First-principles data

crystal  symmetry  functional  remark  effective mass of electrons [m₀]
NaAlSbH  P6_3mc, no. 186  GGA-PBEsol  -  0.27
RbNaMg2P2  P4mm, no. 99  MS1  -  0.25
LuTeF  R-3m, no. 166  r²SCAN  -  0.39
Cd3Mg2S4Se  R3m  GGA-PBEsol  -  0.15
In2SnSi3O11  P1, no. 1  HSE06+D3(BJ)  -  0.51
Ca2SrZr2O7  I4/mmm  GGA-PBEsol  -  0.51
RbBrF2  P63/mmc  rMGGAC  -  1.24
RbZnAs  P-6m2, no. 187  PBEsol+D3(BJ)  -  0.06
KNa4CuO2Se  P4/mmm, no. 123  r²SCAN  -  0.68
ZnIn2Te2Se2  C2, no. 5  DFT-LDA  -  0.09
AgSnSeF  P4/nmm  DFT-LDA  doubtful  0.62
Cu2GaAlSe4  I-42m  r²SCAN  -  0.11
Cs2Ag2SeTe  P4mm  DFT-LDA  -  0.15
Cd4HgSeTe4  I-4, no. 82  mBJ  -  0.12
CaGeSeO6  P312, no. 149  r2SCAN+rVV10  -  0.57
BaHfS3  C2/m  r2SCAN+SOC  -  0.32